First-principles data

Crystal & Symmetry & System & Theory & Remark & E$_{m}$ (O vacancy, 3D) [eV] \\
\hline
Mg$_{5}$O$_{6}$V & C2/m & - & r2SCAN+U (on a learned potential's structures, which DFT didn't relax again where its forces were small, with any size correction from that potential's own relaxations) & here with no correction for the supercell's size & 2.68 \\
Li$_{6}$Nb$_{2}$O$_{7}$ & P$\bar{1}$ & - & r2SCAN (on a learned potential's structures, which DFT didn't relax again where its forces were small, with any size correction from that potential's own relaxations) & here with no correction for the supercell's size & 2.66 \\
orthorhombic CdO$_{3}$Ti & Pnma & ion: O, by: vacancy, directions: 3 & r2SCAN+U (on a learned potential's structures, which DFT didn't relax again where its forces were small, with any size correction from that potential's own relaxations) & here with no correction for the supercell's size & 0.44 \\
ZnBe3O4 & P-43m & ion: O, by: vacancy, directions: 3 & r2SCAN (on a learned potential's structures, which DFT didn't relax again where its forces were small, with any size correction from that potential's own relaxations) & here with no correction for the supercell's size & 0.88 \\
Cu$_{2}$La$_{2}$O$_{5}$ & Pbam & - & r2SCAN+U (on a learned potential's structures, which DFT didn't relax again where its forces were small, with any size correction from that potential's own relaxations) & here with no correction for the supercell's size & 0.77 \\
Cu3Nb2O8 & P-1 & - & r2SCAN+U (on a learned potential's structures, which DFT didn't relax again where its forces were small, with any size correction from that potential's own relaxations) & here with no correction for the supercell's size & 1.75 \\
CdCu$_{3}$O$_{4}$ & Pm$\bar{3}$n & ion: O, by: vacancy, directions: 3 & r2SCAN+U (on a learned potential's structures, which DFT didn't relax again where its forces were small, with any size correction from that potential's own relaxations) & - & 0.46 \\
O$_{3}$W & I23 & ion: O, by: vacancy, directions: 3 & r2SCAN+U (on a learned potential's structures, which DFT didn't relax again where its forces were small, with any size correction from that potential's own relaxations) & here with no correction for the supercell's size & 0.33 \\
HoY3Ti4O14 & C2/c & ion: O, by: vacancy, directions: 3 & r2SCAN (on a learned potential's structures, which DFT didn't relax again where its forces were small, with any size correction from that potential's own relaxations) & here with no correction for the supercell's size & 0.42 \\
CoLaO$_{3}$ & P$\bar{1}$ & - & r2SCAN+U (on a learned potential's structures, which DFT didn't relax again where its forces were small, with any size correction from that potential's own relaxations) & here with no correction for the supercell's size & 0.69 \\
La$_{2}$NiO$_{6}$Sn & P2$_{1}$/c & ion: O, by: vacancy, directions: 3 & r2SCAN+U (on a learned potential's structures, which DFT didn't relax again where its forces were small, with any size correction from that potential's own relaxations) & here with no correction for the supercell's size & 1.03 \\
GdTiO3 & Pnma & - & r2SCAN+U (on a learned potential's structures, which DFT didn't relax again where its forces were small, with any size correction from that potential's own relaxations) & here with no correction for the supercell's size & 1.46 \\
NbO$_{3}$Rb & R3m & ion: O, by: vacancy, directions: 3 & PBEsol (on a learned potential's structures, which DFT didn't relax again where its forces were small, with any size correction from that potential's own relaxations) & here with no correction for the supercell's size & 0.58 \\
BeO & F-43m & ion: O, by: vacancy, directions: 3 & r2SCAN (on a learned potential's structures, which DFT didn't relax again where its forces were small, with any size correction from that potential's own relaxations) & - & 2.44 \\
bixbyite Al$_{2}$O$_{3}$ & - & ion: O, by: vacancy, directions: 3 & r2SCAN (on a learned potential's structures, which DFT didn't relax again where its forces were small, with any size correction from that potential's own relaxations) & - & 0.76 \\
La2NiGeO6 & R-3 & ion: O, by: vacancy, directions: 3 & r2SCAN+U (on a learned potential's structures, which DFT didn't relax again where its forces were small, with any size correction from that potential's own relaxations) & here with no correction for the supercell's size & 0.84 \\
orthorhombic perovskite InLaO$_{3}$ & - & ion: O, by: vacancy, directions: 3 & r2SCAN (on a learned potential's structures, which DFT didn't relax again where its forces were small, with any size correction from that potential's own relaxations) & here with no correction for the supercell's size & 0.55 \\